First-principles data

[DFT-PBEsol] InGa5PSb5 [Pmm2]: mean atomic volume = 27.9 Å³/atom
[DFT-PBE] rhombohedral SnGe₂Si₂ [R3m], 4 GPa: mean atomic volume = 23.4 Å³/atom
[PET-MAD-S 1.6 (machine-learned potential)] tetragonal HfTi₂CN₂ [I4mm] (remark: without LO-TO splitting): highest Γ-point phonon frequency = 659 cm-1
[DFT-PBE] monoclinic ScSbTe₃ [Cc]: mean atomic volume = 34.8 Å³/atom
[MACE-MPA-0 (machine-learned potential)] LaLuSc2O6 [R3]: mean atomic volume = 14.6 Å³/atom
[vdW-DF2] trigonal Mo₃WSe₇Te [P3m1]: calculated band gap E_g = 0.60 eV
[DFT (r2SCAN)] tetragonal Al₄P₂AsSb [P4̄2m]: ΔH_f = -0.54 eV atom⁻¹
[BLYP] L12-ordered Au₃Ag, under biaxial strain of +0.5% in the (001) plane: mean atomic volume = 19.7 Å³/atom